DFT results

Formula & System & Functional & Remark & Removal energy (at the easiest site found, with any ligands taken from the surface) [eV] \\
\hline
(2×1)-reconstructed Si0.5Ge0.5(100) surface with every dimer atom capped by a single H, after adsorbing 19.6 × 10¹⁴ O atoms/cm² & removal of one surface atom as GeO(g), 1.23 nm² surface cell & RPBE//r2SCAN+rVV10 & not checked against measurements; a rebuilt layer, which a real surface needn't reach; an upper bound; one random arrangement of the alloy & 3.60 \\
O/GaAs(110) with 0.7 O atoms nm⁻² adsorbed on the originally clean surface & removal of one surface atom as Ga(g), 1.35 nm² surface cell & HSE06//r2SCAN+rVV10 & not checked against measurements; a rebuilt layer, which a real surface needn't reach; an upper bound & 4.76 \\
α-quartz SiO2(0001) surface bearing 9.7 F/nm², after uptake of 4.2 HF/nm² & removal of one surface atom as SiF4(g), 1.44 nm² surface cell & RPBE//r2SCAN+rVV10 & not checked against measurements; a rebuilt layer, which a real surface needn't reach; an upper bound & 0.17 \\
hydroxylated m-ZrO2 (001) surface, bridging OH density 7.5 nm⁻², following replacement of 7.5 OH nm⁻² by F & removal of one surface atom as ZrF4(g), 1.07 nm² surface cell & r2SCAN+rVV10 & not checked against measurements; an upper bound & 6.36 \\
initially bare anatase TiO2(001), after adsorbing 1.6 HF per nm² & removal of one surface atom as H2O(g), 1.28 nm² cell & HSE06//r2SCAN+rVV10 & not checked against measurements; a rebuilt layer, which a real surface needn't reach; an upper bound; the starting surface has a lower form & 2.69 \\
rearranged form of bare monoclinic HfO2(001), after adsorbing 11.4 HBr per nm² & removal of one surface atom as H2O(g), 1.05 nm² cell & HSE06//r2SCAN+rVV10 & not checked against measurements; a rebuilt layer, which a real surface needn't reach; an upper bound & 0.85 \\
initially unpassivated palladium (100) surface with chlorine adsorbed to an areal density of 19.8 atoms/nm² & removal of one surface atom as PdCl2(g), 1.21 nm² surface cell & r2SCAN+rVV10 & not checked against measurements; a rebuilt layer, which a real surface needn't reach; an upper bound; its electronic state is in doubt; r2SCAN+rVV10's magnetism here may be an artefact & 3.77 \\
initially bare Ru(10-10), after adsorbing 1.1 F per nm² & removal of one surface atom as Ru(g), 0.92 nm² cell & RPBE//r2SCAN+rVV10 & not checked against measurements; an upper bound; its electronic state is in doubt; r2SCAN+rVV10's magnetism here may be an artefact & 6.78 \\
initially bare Al(100), after adsorbing 18.9 N per nm² & removal of one surface atom as Al(g), 1.27 nm² cell & rev-vdW-DF2//r2SCAN+rVV10 & not checked against measurements; a rebuilt layer, which a real surface needn't reach; an upper bound & 3.53 \\
I-covered Ge(100) at 9.4 I atoms/nm², starting from the clean p(2×2) buckled-dimer surface & removal of one surface atom as GeI2(g), 1.28 nm² surface cell & r2SCAN+rVV10 & not checked against measurements; a rebuilt layer, which a real surface needn't reach; an upper bound & 1.41 \\
initially unpassivated 4H-SiC(11-20) with 29.8 nm⁻² adsorbed F & removal of one surface atom as CF4(g), 1.07 nm² surface cell & HSE06//r2SCAN+rVV10 & not checked against measurements; a rebuilt layer, which a real surface needn't reach; an upper bound; not fully relaxed & 7.82 \\
initially unpassivated niobium (110) surface with sulfur adsorbed to an areal density of 9.8 atoms/nm² & removal of one surface atom as Nb(g), 0.92 nm² surface cell & RPBE//r2SCAN+rVV10 & not checked against measurements; a rebuilt layer, which a real surface needn't reach; an upper bound & 6.70 \\
tetragonal SrTiO3(001) with a TiO2 top layer, originally bare, after O-to-Br substitution of 2.5 O per nm² at 2 Br per replaced O & removal of one surface atom as TiBr4(g), 1.21 nm² surface cell & rev-vdW-DF2//r2SCAN+rVV10 & not checked against measurements; a rebuilt layer, which a real surface needn't reach; an upper bound & 4.37 \\
rearranged form of amorphous Al2O3 with F, after replacing 3.6 O per nm² by 2 F each & removal of one surface atom as AlF3(g), 1.11 nm² cell & r2SCAN+rVV10 & not checked against measurements; a rebuilt layer, which a real surface needn't reach; an upper bound; one patch of a glass that a learned potential made & 5.47 \\
initially unpassivated copper (100) surface with sulfur adsorbed to an areal density of 1.0 atoms/nm² & removal of one surface atom as Cu(g), 1.01 nm² surface cell & r2SCAN+rVV10 & not checked against measurements; an upper bound & 4.97 \\
initially clean NbN(100) after O-for-N substitution at 2.6 nm⁻² & removal of one surface atom as NbO2(g), 0.78 nm² surface cell & rev-vdW-DF2//r2SCAN+rVV10 & not checked against measurements; a rebuilt layer, which a real surface needn't reach; an upper bound & 7.53 \\
F-covered Si(100) at 13.5 F atoms/nm², starting from the clean p(2×2) buckled-dimer surface & removal of one surface atom as SiF3(g), 1.18 nm² surface cell & RPBE//r2SCAN+rVV10 & not checked against measurements; a rebuilt layer, which a real surface needn't reach; an upper bound & 2.32 \\
fully hydrogen-covered diamond(111), a single H on each outermost C & removal of one surface atom as CH(g), 0.88 nm² surface cell & r2SCAN+rVV10 & not checked against measurements; an upper bound & 11.48 \\
Cl/O/W(110) (7.1 Cl nm⁻² adsorbed after ½ ML O in threefold hollows with 2×1 order) & removal of one surface atom as WO2Cl2(g), 1.13 nm² surface cell & r2SCAN+rVV10 & not checked against measurements; a rebuilt layer, which a real surface needn't reach; an upper bound & 4.35 \\
HF-exposed β-Si3N4(0001) with 6.0 OH/nm² and 6.0 NH/nm², after 0.7 HF/nm² had adsorbed & removal of one surface atom as NH3(g), 1.50 nm² surface cell & RPBE//r2SCAN+rVV10 & not checked against measurements; an upper bound; the starting surface has a lower form & 3.65 \\
GaN(10-10), with one NH2 on each top Ga and one H on each top N, after adsorbing 6.1 HF per nm² & removal of one surface atom as NH3(g), 0.99 nm² cell & rev-vdW-DF2//r2SCAN+rVV10 & not checked against measurements; an upper bound & 0.53 \\
hexagonal La2O3(0001) + 5.8 HBr/nm² (adsorbed on the bare surface) & removal of one surface atom as H2O(g), 1.20 nm² surface cell & HSE06//r2SCAN+rVV10 & not checked against measurements; a rebuilt layer, which a real surface needn't reach; an upper bound & 0.70 \\
initially unpassivated silver (111) surface with oxygen adsorbed to an areal density of 1.2 atoms/nm² & removal of one surface atom as Ag(g), 0.86 nm² surface cell & rev-vdW-DF2//r2SCAN+rVV10 & not checked against measurements; an upper bound & 3.32 \\
initially unpassivated gold (111) surface with oxygen adsorbed to an areal density of 4.6 atoms/nm² & removal of one surface atom as AuO(g), 0.87 nm² surface cell & RPBE//r2SCAN+rVV10 & not checked against measurements; a rebuilt layer, which a real surface needn't reach; an upper bound & 2.50 \\
Br/InP(110) with 2.7 Br atoms nm⁻² adsorbed on the originally clean surface & removal of one surface atom as InBr(g), 1.47 nm² surface cell & rev-vdW-DF2//r2SCAN+rVV10 & not checked against measurements; a rebuilt layer, which a real surface needn't reach; an upper bound & 2.07 \\
initially unpassivated molybdenum (100) surface with hydrogen adsorbed to an areal density of 1.3 atoms/nm² & removal of one surface atom as Mo(g), 0.79 nm² surface cell & rev-vdW-DF2//r2SCAN+rVV10 & not checked against measurements; an upper bound; r2SCAN+rVV10's magnetism here may be an artefact & 7.13 \\
F/ZrN(100) with 14.3 F atoms nm⁻² adsorbed on the originally clean surface & removal of one surface atom as ZrF4(g), 0.84 nm² surface cell & rev-vdW-DF2//r2SCAN+rVV10 & not checked against measurements; a rebuilt layer, which a real surface needn't reach; an upper bound; the slab may be too thin & 2.95 \\
rearranged form of bare C54-TiSi2(001), after adsorbing 15.3 S per nm² & removal of one surface atom as Ti(g), 1.57 nm² cell & RPBE//r2SCAN+rVV10 & not checked against measurements; a rebuilt layer, which a real surface needn't reach; an upper bound & 6.96 \\
AlN(10-10), with one OH on each top Al and one H on each top N, after replacing 6.5 OH per nm² by Br & removal of one surface atom as AlBr3(g), 0.93 nm² cell & HSE06//r2SCAN+rVV10 & not checked against measurements; an upper bound; the starting surface has a lower form & 3.67 \\
initially unpassivated rhodium (111) surface with iodine adsorbed to an areal density of 4.0 atoms/nm² & removal of one surface atom as RhI3(g), 0.75 nm² surface cell & RPBE//r2SCAN+rVV10 & not checked against measurements; an upper bound; its electronic state is in doubt; r2SCAN+rVV10's magnetism here may be an artefact & 6.38 \\
initially bare NiAl(110), after adsorbing 17.3 F per nm² & removal of one surface atom as NiF2(g), 0.92 nm² cell & r2SCAN+rVV10 & not checked against measurements; a rebuilt layer, which a real surface needn't reach; an upper bound & 7.53 \\
surface obtained by adsorbing 7.7 HCl per nm² on bare a-InGaZnO4 & removal of one surface atom as InCl3(g), 1.16 nm² surface cell & RPBE//r2SCAN+rVV10 & not checked against measurements; a rebuilt layer, which a real surface needn't reach; an upper bound; one patch of a glass that a learned potential made & 1.89 \\